Relaxed structures from a DFT study of Ga on Ge's site next to N on O's site in GeO2 (P42/mnm)

They can include metastable forms and reference structures, such as a clean host or a free molecule. Learned potentials proposed many of the starting structures, and made any amorphous part.

A periodic cell (GaGe47NO95, charge +4), relaxed in HSE06:
144
Lattice="0 8.8155 8.5845 8.8155 0 -8.5845 0 8.8155 -8.5845" pbc="T T T"
O 7.441 7.478 -14.269
Ge 8.692 8.903 -14.222
O 7.979 5.266 -12.872
Ge 6.616 6.608 -12.816
O 7.929 9.707 -12.81
Ge 8.812 4.387 -11.446
O 7.463 7.461 -11.416
Ge 4.421 8.823 -11.433
Ge 8.814 8.81 -11.415
O 5.75 10.182 -11.422
O 7.454 11.903 -11.421
Ge 8.807 13.218 -11.438
O 7.973 5.238 -10.008
Ge 6.61 6.598 -9.998
O 5.242 7.932 -10.005
O 3.6 9.688 -10.011
O 7.963 9.673 -10.007
Ge 6.612 11.025 -10.007
O 5.279 12.417 -10.013
O 7.964 14.122 -9.992
Ga 8.647 1.505 -8.579
O 7.489 2.971 -8.593
O 5.768 5.711 -8.583
O 7.464 7.446 -8.583
O 2.998 7.471 -8.607
Ge 4.445 8.825 -8.586
O 1.569 10.121 -8.592
O 5.763 10.177 -8.584
O 7.455 11.887 -8.584
Ge 8.799 13.18 -8.581
O 7.708 16.322 -8.466
O 0.64 7.811 -7.33
O 3.612 5.218 -7.162
O 7.973 5.238 -7.16
Ge 2.348 6.487 -7.16
Ge 6.61 6.597 -7.164
O 5.243 7.929 -7.165
O 3.595 9.673 -7.158
O 7.963 9.674 -7.175
Ge 6.609 11.028 -7.162
O 5.272 12.416 -7.152
O 7.968 14.118 -7.154
Ge 6.469 2.193 -7.061
O 5.259 3.538 -7.135
Ge 2.322 11.036 -7.139
O 7.864 0.905 -7.049
Ge 6.541 15.369 -7.03
O 1.352 5.771 -5.762
O 3.011 7.485 -5.768
O 1.344 10.11 -5.776
O 3.06 3.054 -5.721
O 7.417 3.076 -5.695
Ge 4.41 4.399 -5.682
Ge 8.81 4.384 -5.719
O 5.772 5.737 -5.733
O 7.472 7.464 -5.746
Ge 4.426 8.812 -5.73
O 5.744 10.183 -5.749
O 3.046 11.879 -5.706
O 7.451 11.905 -5.747
Ge 4.373 13.239 -5.722
O 5.701 1.348 -5.648
O 5.738 14.558 -5.649
O 7.913 9.72 -4.392
O 5.244 3.564 -4.265
O 3.543 5.28 -4.299
O 7.985 5.275 -4.286
Ge 2.173 6.621 -4.305
Ge 6.639 6.611 -4.335
O 5.273 7.949 -4.306
O 0.812 7.972 -4.315
O 3.539 9.647 -4.316
Ge 2.186 10.985 -4.287
Ge 6.577 11.065 -4.342
O 0.851 12.356 -4.291
O 5.237 12.37 -4.316
O 3.525 14.089 -4.268
O 5.235 16.756 -4.259
Ge 6.588 2.241 -4.245
Ge 8.687 8.968 -2.997
O 3.048 3.068 -2.877
Ge 4.391 4.427 -2.859
O 1.357 5.746 -2.857
O 5.766 5.764 -2.916
O 3.051 7.471 -2.882
Ge 4.392 8.797 -2.883
O 1.352 10.148 -2.858
O 5.721 10.153 -2.926
O 3.059 11.856 -2.866
O 7.43 11.866 -2.88
Ge 4.414 13.193 -2.9
O 7.532 7.478 -2.835
O 5.765 14.543 -2.84
O 1.314 14.632 -2.799
O 2.977 16.315 -2.796
Ge 6.563 6.559 -1.522
O 7.908 9.653 -1.516
Ge 6.475 11.004 -1.512
Ge 2.324 2.235 -1.441
O 0.833 3.483 -1.396
O 3.591 5.304 -1.43
Ge 2.217 6.631 -1.444
O 0.859 7.954 -1.425
O 5.326 7.964 -1.428
O 3.578 9.649 -1.438
Ge 2.212 11.003 -1.432
O 5.261 12.345 -1.444
O 0.852 12.376 -1.434
O 3.625 14.008 -1.429
Ge 2.38 15.251 -1.426
O 3.106 3.114 0.004
Ge 4.429 4.433 0.002
Ge 0.064 4.512 0.001
O 1.395 5.763 0
O 5.835 5.85 0.009
O 3.075 7.466 0
Ge -0.001 8.82 -0.009
Ge 4.401 8.794 0.005
O 1.364 10.167 -0.003
O 5.752 10.153 0.001
O 3.078 11.863 -0.002
Ge 4.454 13.157 0.006
O 1.398 14.529 -0.017
N 0.123 16.479 0.12
O 0.828 3.48 1.396
O 3.582 5.303 1.433
Ge 2.216 6.63 1.445
O 0.861 7.955 1.412
O 5.299 7.96 1.446
O 3.571 9.656 1.441
Ge 2.213 11.01 1.428
O 0.855 12.377 1.431
Ge 0.005 8.814 2.804
O 1.349 5.751 2.863
O 3.039 7.473 2.888
Ge 4.383 8.802 2.891
O 1.351 10.157 2.853
Ge -0.001 13.22 2.863
Ge 2.163 6.631 4.311
O 0.812 7.995 4.303
O 3.526 9.653 4.322
Ge 2.196 10.998 4.281
O 0.848 12.345 4.299
O 1.345 10.109 5.775

A periodic cell (GaGe47NO95, charge +4), relaxed in DD-r2SCAN (24.9% exact exchange):
144
Lattice="0 8.7384 8.5328 8.7384 0 -8.5328 0 8.7384 -8.5328" pbc="T T T"
O 7.38 7.415 -14.186
Ge 8.619 8.822 -14.139
O 7.907 5.223 -12.796
Ge 6.559 6.55 -12.741
O 7.86 9.625 -12.736
Ge 8.736 4.35 -11.378
Ge 4.383 8.745 -11.365
O 5.699 10.089 -11.356
O 7.392 11.803 -11.353
Ge 8.731 13.104 -11.371
O 7.4 7.4 -11.349
Ge 8.737 8.733 -11.347
O 3.57 9.608 -9.953
O 5.236 12.305 -9.954
O 7.9 5.195 -9.949
Ge 6.553 6.541 -9.94
O 5.199 7.859 -9.946
O 7.892 9.592 -9.948
Ge 6.555 10.929 -9.947
O 7.893 14.002 -9.931
O 2.971 7.413 -8.557
Ga 8.57 1.492 -8.527
O 7.425 2.953 -8.542
O 5.717 5.66 -8.533
O 7.403 7.385 -8.532
Ge 4.405 8.748 -8.536
O 1.556 10.028 -8.541
O 5.712 10.085 -8.534
O 7.393 11.786 -8.533
Ge 8.725 13.065 -8.531
O 7.64 16.183 -8.419
O 0.641 7.742 -7.285
O 5.214 3.507 -7.093
O 3.576 5.179 -7.121
O 7.9 5.196 -7.117
Ge 2.322 6.437 -7.118
Ge 6.553 6.541 -7.122
O 5.199 7.857 -7.124
O 3.564 9.592 -7.116
O 7.892 9.593 -7.133
Ge 2.302 10.94 -7.098
Ge 6.552 10.932 -7.12
O 5.229 12.304 -7.11
O 7.897 14 -7.113
O 7.794 0.898 -7.006
Ge 6.413 2.175 -7.019
Ge 6.484 15.233 -6.989
O 3.036 3.03 -5.687
O 7.356 3.052 -5.662
Ge 8.734 4.347 -5.686
Ge 4.37 4.363 -5.651
O 1.337 5.719 -5.728
O 5.718 5.685 -5.7
O 2.986 7.424 -5.735
O 7.409 7.402 -5.712
Ge 4.387 8.735 -5.697
O 1.33 10.017 -5.743
O 5.693 10.09 -5.715
O 3.021 11.778 -5.673
O 7.389 11.805 -5.714
Ge 4.335 13.123 -5.687
O 5.65 1.334 -5.615
O 5.685 14.429 -5.617
O 7.844 9.637 -4.364
O 3.509 5.238 -4.275
O 7.913 5.232 -4.261
Ge 2.155 6.564 -4.279
Ge 6.581 6.553 -4.311
O 0.809 7.898 -4.289
O 5.23 7.877 -4.281
O 3.506 9.566 -4.291
Ge 2.168 10.89 -4.262
Ge 6.521 10.968 -4.318
O 0.847 12.246 -4.266
O 5.193 12.26 -4.29
Ge 6.531 2.221 -4.22
O 5.2 3.531 -4.242
O 3.491 13.97 -4.242
O 5.192 16.607 -4.235
Ge 8.613 8.885 -2.979
O 3.023 3.045 -2.861
O 5.713 5.711 -2.899
O 3.027 7.407 -2.864
Ge 4.354 8.721 -2.866
O 5.669 10.062 -2.91
O 7.369 11.766 -2.863
Ge 4.376 13.079 -2.882
Ge 4.353 4.387 -2.844
O 1.343 5.691 -2.84
O 7.471 7.414 -2.817
O 1.338 10.057 -2.842
O 3.035 11.756 -2.85
O 5.713 14.413 -2.825
O 1.299 14.504 -2.783
O 2.953 16.177 -2.781
Ge 6.505 6.501 -1.513
O 7.837 9.574 -1.509
Ge 6.42 10.908 -1.504
Ge 2.305 2.216 -1.432
O 0.827 3.449 -1.388
O 3.558 5.259 -1.423
Ge 2.198 6.572 -1.435
O 0.854 7.882 -1.418
O 5.284 7.893 -1.419
O 3.544 9.569 -1.43
Ge 2.193 10.908 -1.425
O 5.217 12.235 -1.436
O 0.849 12.266 -1.427
O 3.591 13.89 -1.422
Ge 2.356 15.123 -1.419
O 3.082 3.089 0.003
Ge 4.394 4.398 0.001
Ge 0.056 4.468 -0.001
O 1.379 5.709 -0.001
O 5.779 5.794 0.008
O 3.052 7.403 -0.001
Ge -0.001 8.743 -0.01
Ge 4.363 8.72 0.004
O 1.349 10.075 -0.004
O 5.702 10.064 0
O 3.052 11.763 -0.003
Ge 4.414 13.046 0.005
O 1.382 14.403 -0.019
N 0.125 16.341 0.114
O 0.823 3.445 1.385
O 3.549 5.259 1.424
Ge 2.196 6.571 1.433
O 0.856 7.883 1.402
O 5.257 7.89 1.434
O 3.538 9.576 1.431
Ge 2.193 10.915 1.418
O 0.851 12.267 1.421
O 1.335 5.696 2.843
Ge 0.005 8.738 2.786
O 1.338 10.066 2.835
Ge 0.001 13.105 2.845
O 3.016 7.41 2.868
Ge 4.345 8.725 2.872
Ge 2.144 6.574 4.281
O 0.809 7.921 4.273
O 3.494 9.572 4.294
Ge 2.178 10.903 4.254
O 0.843 12.234 4.272
O 1.332 10.015 5.741

A periodic cell (GaGe47NO95, charge +4), relaxed in r2SCAN:
144
Lattice="0 8.8232 8.6103 8.8232 0 -8.6103 0 8.8232 -8.6103" pbc="T T T"
O 7.449 7.484 -14.312
Ge 8.704 8.905 -14.271
O 7.985 5.271 -12.911
Ge 6.622 6.613 -12.856
O 7.937 9.715 -12.854
Ge 8.821 4.392 -11.481
O 7.47 7.469 -11.452
Ge 4.426 8.833 -11.469
Ge 8.822 8.818 -11.452
O 5.755 10.19 -11.46
O 7.463 11.914 -11.457
Ge 8.816 13.23 -11.474
O 7.977 5.243 -10.039
Ge 6.616 6.604 -10.03
O 5.249 7.939 -10.037
O 3.605 9.701 -10.043
O 7.969 9.683 -10.039
Ge 6.618 11.034 -10.039
O 5.286 12.427 -10.045
O 7.968 14.133 -10.023
Ga 8.653 1.49 -8.606
O 7.502 2.972 -8.62
O 5.77 5.718 -8.611
O 3.002 7.484 -8.635
O 7.473 7.454 -8.61
Ge 4.449 8.834 -8.614
O 1.571 10.121 -8.62
O 5.768 10.185 -8.612
O 7.463 11.897 -8.611
Ge 8.804 13.19 -8.609
O 7.719 16.332 -8.491
O 0.657 7.82 -7.333
O 5.264 3.545 -7.159
O 3.608 5.228 -7.187
O 7.977 5.243 -7.183
Ge 2.345 6.506 -7.18
Ge 6.616 6.604 -7.187
O 5.249 7.936 -7.188
O 3.598 9.684 -7.181
O 7.969 9.684 -7.198
Ge 2.322 11.047 -7.163
Ge 6.615 11.038 -7.184
O 5.28 12.425 -7.175
O 7.974 14.131 -7.177
O 7.866 0.899 -7.075
Ge 6.476 2.196 -7.084
Ge 6.549 15.384 -7.054
O 5.774 5.742 -5.752
O 1.352 5.776 -5.779
O 3.016 7.497 -5.783
O 7.48 7.472 -5.765
O 1.345 10.117 -5.796
O 5.749 10.191 -5.766
O 7.46 11.916 -5.765
O 5.705 1.351 -5.667
O 3.064 3.059 -5.74
O 7.426 3.08 -5.714
Ge 4.412 4.405 -5.702
Ge 8.819 4.388 -5.739
Ge 4.431 8.821 -5.749
O 3.05 11.89 -5.724
Ge 4.378 13.251 -5.74
O 5.742 14.571 -5.669
Ge 6.645 6.616 -4.35
O 7.922 9.728 -4.402
Ge 6.585 11.075 -4.356
Ge 6.596 2.243 -4.26
O 5.25 3.567 -4.28
O 3.545 5.287 -4.313
O 7.991 5.28 -4.301
Ge 2.176 6.628 -4.317
O 0.817 7.976 -4.327
O 5.28 7.956 -4.32
O 3.542 9.658 -4.33
Ge 2.189 10.995 -4.301
O 0.855 12.367 -4.305
O 5.243 12.382 -4.33
O 3.526 14.104 -4.282
O 5.24 16.77 -4.274
Ge 8.698 8.971 -3.004
O 3.052 3.072 -2.887
Ge 4.396 4.431 -2.869
O 1.357 5.749 -2.866
O 5.77 5.769 -2.924
O 3.056 7.478 -2.889
Ge 4.397 8.806 -2.892
O 1.352 10.157 -2.867
O 5.724 10.163 -2.936
O 3.064 11.869 -2.876
O 7.439 11.878 -2.889
Ge 4.417 13.207 -2.909
O 5.768 14.556 -2.85
O 7.543 7.482 -2.845
O 1.311 14.647 -2.81
O 2.98 16.335 -2.808
Ge 6.57 6.567 -1.525
O 7.909 9.653 -1.519
Ge 6.481 11.015 -1.517
Ge 2.325 2.238 -1.446
O 0.835 3.485 -1.402
O 3.594 5.309 -1.435
Ge 2.219 6.637 -1.448
O 0.861 7.96 -1.431
O 5.334 7.972 -1.432
O 3.579 9.66 -1.443
Ge 2.214 11.014 -1.438
O 0.855 12.387 -1.439
O 5.267 12.359 -1.448
O 3.622 14.024 -1.435
Ge 2.378 15.274 -1.434
O 3.11 3.117 0.003
Ge 4.435 4.438 0.001
Ge 0.061 4.511 -0.001
O 1.394 5.766 -0.001
O 5.837 5.853 0.008
O 3.079 7.473 -0.001
Ge -0.001 8.828 -0.011
Ge 4.405 8.803 0.004
O 1.363 10.176 -0.005
O 5.753 10.165 0
O 3.081 11.876 -0.003
Ge 4.455 13.174 0.005
O 1.386 14.551 -0.02
N 0.141 16.493 0.117
O 0.831 3.482 1.399
O 3.585 5.308 1.436
Ge 2.217 6.636 1.447
O 0.863 7.962 1.415
O 5.307 7.969 1.447
O 3.572 9.667 1.443
Ge 2.215 11.021 1.431
O 0.859 12.39 1.433
Ge 0.005 8.823 2.812
O 1.349 5.754 2.869
O 3.044 7.481 2.893
Ge 4.387 8.811 2.898
O 1.351 10.167 2.859
Ge 0 13.232 2.87
Ge 2.165 6.637 4.32
O 0.816 8 4.31
O 3.528 9.663 4.333
Ge 2.199 11.009 4.292
O 0.851 12.355 4.31
O 1.346 10.117 5.793
